Computed values

At the DFT (PBEsol) level, a coherent rutile TiO2/SiO2 multilayer with periodic (110) stacking (3 and 1 cation planes in turn, stress-free, space group Pmma, the ideal rutile cell's axes a ≤ b, single domain at 0 K and fixed strain) (remark: the same calculation in r2SCAN+rVV10 missed its lab check; functionals give different space groups; undoped rutile TiO2 comes out much too soft) shows a mean static dielectric constant ε0 of 464, a zero-frequency relative permittivity along the layer normal of 47.2, a static dielectric constant along a of 62.2, a zero-frequency dielectric constant for E ∥ b of 62.2 and a static dielectric tensor component εcc of 1270. At the PBE0-D3(BJ) level, gaseous Ga(NEt2) shows a dipole moment μ of 1.01 D, a highest occupied molecular orbital (HOMO) energy of -5.95 eV, a theoretical E_LUMO − E_HOMO of 5.00 eV, a ZPE of 361.1 kJ/mol, a standard molar entropy at 298 K of 369 J/(mol K) and an ω of the strongest IR band (harmonic) of 2953 cm⁻¹. At the hybrid DFT (HSE06) level, the Al_{Zn}–Li_{Zn} pair in monoclinic InGaZnO4 (IGZO) (P2/m) (cation-ordered cell, minimum-energy defect configuration for every charge state) (remark: the supercell may bias an open shell's anisotropy; not checked against measurements) shows an ε(+1/0) − E_VBM at ΔV/V = -1.5% (hydrostatic) of 0.203 eV, an ε(+1/0) − E_VBM at ΔV/V = +1.5% (hydrostatic) of 0.339 eV, a Fermi level above EV at which the stable charge state changes between +1 and 0, with -2% biaxial strain in the (001) plane of 0.422 eV, a Fermi level above EV at which the stable charge state changes between +1 and 0, with +2% biaxial strain in the (001) plane of 0.124 eV, a thermodynamic transition level ε(+1/0) relative to the valence band maximum, uniaxial stress along [100] giving -1% strain of 0.280 eV and a thermodynamic transition level ε(+1/0) relative to the valence band maximum, uniaxial stress along [100] giving +1% strain of 0.266 eV. According to transition-state theory on optB88-vdW//r2SCAN+rVV10, the reaction [C2H3O2]* + Ru(tmm)(CO)3 → [C2H3O2]Ru(tmm)(CO)2* + CO (Ru(tmm)(CO)3 = tricarbonyl(trimethylenemethane)ruthenium) at a full inhibitor layer of acetic acid (bound by AcOH + OH* → C2H3O2* + H2O; 3.4 per nm²), less one molecule per cell, on amorphous SiO2 with 4.1 OH per nm² (1.45 nm² cell, gas at 10 Pa) (remark: not checked against measurements; an unconfirmed saddle; one patch of a glass that a learned potential made; the slab has a lower form; with estimated vibrations) has a log10 of the first-order rate constant for reaction of the adsorbed species, in s⁻¹, at 250 °C of -4.9. At the LAK on r2SCAN geometries level, an O atom (bonded to 2 Ga and 1 Zn; 3.90 Å from the defect) at an O vacancy (charge +2; the missing O was bonded to 3 Ga and 1 Zn; nearest metals Ga at 2.1 Å, Ga at 2.3 Å, Ga at 2.8 Å, Zn at 2.9 Å and Ga at 3.1 Å) in amorphous gallium zinc oxide with an atomic Ga:Zn ratio of 5:1 (remark: such values missed their lab check; a learned potential made the glass; includes a lasting rearrangement of the glass) shows a NQCC C_Q for ¹⁷O of 4.61 MHz. At the PBEsol + dilute-defect thermodynamics level, Ti_Si–Si_i defect pair in orthorhombic TiSi (titanium monosilicide) (Pnma) (most stable configuration found) (remark: not checked against measurements) shows an apparent activation energy of defect formation at 300 °C in the perfectly stoichiometric compound of 5.78 eV, an effective defect formation energy E_f,eff from the local Arrhenius slope of concentration at 300 °C, off-stoichiometric with 0.2 at.% excess Si of 7.47 eV and an effective defect formation energy E_f,eff from the local Arrhenius slope of concentration at 300 °C, off-stoichiometric with 0.2 at.% excess Ti of 4.12 eV. At the optB88-vdW//rev-vdW-DF2 level, the cyclic adsorbate cyclo[CH(O)CH2CH2CHCHCH] on a Ru(10-11) slab (remark: the same calculation in rev-vdW-DF2 missed its lab check) shows an E_form (ref. H2O(g), CH4(g), H2(g)) of 4.11 eV. At the ωB97M-V/SMD//B3LYP-D4 level, the aqueous cleavage of the Si-H bond of Si(GeH3)(SiH3)(OH)-H (a cluster model of SiGe) by OH⁻ (3 further explicit waters, etchant at 1 mol/L, associative path) (remark: this method missed its lab check; the change with temperature is unreliable) shows a Δ‡G at 80 °C (greatest increase from the reactants or any preceding local minimum) of 51.9 kJ/mol and a log10(k_Eyring/s⁻¹) per bond at 80 °C with 1 mol/L etchant of 5.2. At the LAK + defect scattering theory level, a Cu_{Nb} center in cubic Nb (niobium) (Im-3m) shows a specific residual resistivity (dilute limit) of 3.92 μΩ cm per at.%. According to B2GP-PLYP-D3(BJ)//ωB97X-D3(BJ), the gas-phase dissociative electron attachment e⁻ + BMe2(NCO) → BMe2 + NCO⁻ (remark: not checked against measurements) has a minimum energy thermochemically required for the reaction at 0 K of 2.34 eV. According to r2SCAN+rVV10+SOC, As_S point defect in suspended monolayer GaS (remark: such values missed their lab check) has a (1+/0) donor level above the valence band of -0.09 eV, a (1+/0) donor level below the conduction band of 2.89 eV, an ε(+1/0) vs. vacuum of -6.58 eV, a (0/1−) acceptor level above the valence band of 1.06 eV, a (0/1−) acceptor level below the conduction band of 1.74 eV and an ε(0/-1) vs. vacuum of -5.43 eV. According to r2SCAN on r2SCAN+rVV10 geometries, intact adsorbed benzene on bare Co(0001) (coverage 1.19 per nm²) has a work function after adsorption of 3.72 eV. At the binary-encounter-Bethe (BEB) theory on Hartree-Fock orbitals with an ωB97M-V threshold level, gaseous TaS (name: tantalum monosulfide) (remark: not checked against measurements; Hartree-Fock's electronic state may differ from DFT's; a ground state's spin is unsure) shows a total electron-impact ionization cross section at 50 eV of 9.61 Å², a total electron-impact ionization cross section at 70 eV of 9.43 Å², a total electron-impact ionization cross section at 100 eV of 8.67 Å², a total electron-impact ionization cross section at 200 eV of 6.42 Å², a total electron-impact ionization cross section at 500 eV of 3.60 Å² and a total electron-impact ionization cross section at 1000 eV of 2.14 Å². At the HSE06-D3(BJ)//r2SCAN+rVV10 with a ωB97M-V cluster correction level, the reaction SiH3CH3(g) → SiH2CH3* + H* (dissociative adsorption) at the two atoms of one dimer (bare Si and bare Si) on chlorine-passivated (2×1) reconstruction of the silicon (001) surface, outside the reaction site (2.36 nm² slab cell) (remark: not checked against measurements) shows a precursor-state adsorption energy before reaction (negative = bound) of -0.85 eV and an energy of reaction, from isolated reactants to product of -2.55 eV. According to HSE06 ΔSCF on r2SCAN+rVV10 geometries, a surface Hf atom (bonded to 6 O, and to Cl of the adsorbate; 1.3 Å below the adsorbate-free surface's top heavy atom; one of 2 alike) beside reacted Cl2 (split into Cl (on O) and Cl (on Hf)) on bare monoclinic HfO2(-111) (coverage 0.76 per nm²) (remark: its lab check passed, but had no case like this; other products may be lower; less sure for a transition metal in a compound) has a Hf 4f7/2 CLS relative to the substrate component of 0.15 eV. At the transition-state theory on HSE06-D3(BJ)//r2SCAN+rVV10 level, MoCl5 adsorbed on a full inhibitor layer of butanethiol (bound by BuSH + OH* → C4H9S* + H2O; 4.1 per nm²) on a-MoO3 surface (4.1 OH nm⁻²) representing the native oxide of molybdenum (1.46 nm² supercell, gas pressure 10 Pa) (remark: not checked against measurements; one patch of a glass that a learned potential made; with estimated vibrations) shows a log10 θ_mol,eq (fractional, non-reactive) at 400 °C of -6.8. At the HSE06 + Boltzmann transport with a constant mean free path level, B2 RhZn (relaxed using the r2SCAN functional) (remark: the same calculation in r2SCAN missed its lab check) shows an ordinary RH (295 K, B → 0) of 1.35 ×10⁻¹⁰ m³/C. At the ωB97X-D3(BJ) level, gaseous IrI(CO)⁺ (doublet, cation of: carbonyliodoiridium) shows an Ir–I distance of 2.411 angstrom, an Ir–C distance of 1.821 angstrom and a C-Ir-I bond angle of 94 degrees. According to optB88-vdW//rev-vdW-DF2, the reaction Ti(NH2)(Cp)* → Ti(Cp)* + NH2* on N/Ti-terminated TiN(100) (remark: the same calculation in rev-vdW-DF2 missed its lab check) has a reaction barrier measured from the adsorbed reactant of 1.83 eV. At the PBE0-D3(BJ)//ωB97X-D3(BJ) level, the gas-phase dissociative ionization e⁻ + SnCl3(OtBu) → SnCl3 + OtBu⁺ (rearranged) + 2 e⁻ (remark: not checked against measurements) shows a minimum energy thermochemically required for the reaction at 0 K of 8.90 eV. According to r2SCAN+rVV10, vacancy-compensated Ga-doped Hf0.5Zr0.5O2 in the antipolar Pbca structure, 6.25% Ga on cation sites, 1.56% V_O on O sites (0 GPa, Hf15Zr15Ga2O63 quasirandom supercell, single configuration) has an effective coordination of Ga atoms of 5.0, a mean bond length of gallium atoms of 1.983 angstrom, an effective coordination of Hf atoms of 6.8, a mean bond length of hafnium atoms of 2.132 angstrom, an effective coordination of Zr atoms of 6.7 and a mean bond length of zirconium atoms of 2.141 angstrom. At the HSE06 on r2SCAN geometries level, an In atom (bonded to 5 O; 3.16 Å from the defect) at an O vacancy holding one H (charge +1; as H on metal; the missing O was bonded to 1 In and 2 Ga; nearest metals Ga at 1.9 Å, Ga at 2.0 Å, In at 2.3 Å, In at 3.3 Å and Ga at 3.5 Å) in amorphous In-Ga oxide (In:Ga = 1:2) (remark: such values missed their lab check, which had only other elements; a learned potential made the glass) shows a ¹¹⁵In quadrupole coupling C_Q (eQV_zz/h) of -211 MHz. At the ωB97M-V//ωB97X-D3(BJ) level, gaseous CHBrI2 (name: bromodiiodomethane) shows a cation energy change on optimisation from the neutral molecule's geometry (cation isomerises) of -0.30 eV and an energy change on structural relaxation of the anion after vertical electron attachment of -0.72 eV. At the r2SCAN+rVV10 level, polar o-phase (Pca21) Hf0.5Zr0.5O2 containing uncompensated O vacancies at a site concentration of 3.12% ((111) growth plane, 0% biaxial strain, disorder represented by a single quasi-random Hf16Zr16O62 supercell) shows a mean Bader charge on Hf atoms of 2.71 e, a mean Bader charge on Zr atoms of 2.55 e and a mean Bader charge on O atoms of -1.36 e.